First-principles data

[HSE06+D3(BJ)] Se3TeZn4 (No. 25), point defect Sb_Te, 1 of 4 replaced (remark: doubtful: it includes the strain energy of another functional's geometry): substitution energy = 1.9 eV
[r2SCAN+SOC] B2Mo5P (No. 69), point defect S_P, 1 of 4 replaced (remark: doubtful: it includes the strain energy of another functional's geometry): substitution energy = 1.4 eV
[r2SCAN+rVV10] ZrNiSi (zirconium nickel silicide) (No. 129), point defect Cu_Ni, 1 of 8 replaced: substitution energy = 0.6 eV
[DFT-r2SCAN] epsilon-FeSi, point defect Ru_Si, 1 of 16 replaced (remark: doubtful: the cells may be in different spin or electronic states, so their differences needn't come from the stated change): substitution energy = 1.8 eV
[SevenNet-0 (machine-learned potential)] In3NP2 (No. 119), point defect Fe_In (next to 2 N and 2 P), 1 of 15 replaced: substitution energy = 0.5 eV
[DFT (LDA)] Cu2GeS3 (No. 44), point defect Se_S (next to 3 Cu and 1 Ge), 1 of 15 replaced (remark: doubtful: it includes the strain energy of another functional's geometry): substitution energy = 0.6 eV
[DFT (LDA)] CsRbAuP (P2_1/m, no. 11), potassium-for-rubidium substitution, 1/8 substitution (remark: doubtful: it includes the strain energy of another functional's geometry): substitution energy = 0.0 eV
[DFT-r2SCAN] SrScP (strontium scandium phosphide) (No. 129), point defect Cl_P, 1 of 8 replaced: substitution energy = 0.7 eV
[vdW-DF3-opt1] TiPtSe4 (titanium platinum selenide), point defect Nb_Ti in a sheet, 1 of 6 replaced (remark: doubtful: it includes the strain energy of another functional's geometry): substitution energy = 1.3 eV
[r2SCAN+D3(BJ)] Ca3SnF2 (calcium tin fluoride) (No. 63), point defect Cd_Ca (4-fold site), 1 of 12 replaced: substitution energy = 2.7 eV
[optB88-vdW] YAlGe (yttrium aluminum germanide) (No. 139), point defect Zn_Al, 1 of 10 replaced (remark: doubtful: it includes the strain energy of another functional's geometry): substitution energy = 0.0 eV
[AM05] Ti3WAl2C2 (titanium tungsten aluminum carbide) (No. 156), point defect Mo_Ti (site 2 of 3), 1 of 12 replaced (remark: doubtful: it includes the strain energy of another functional's geometry): substitution energy = 0.8 eV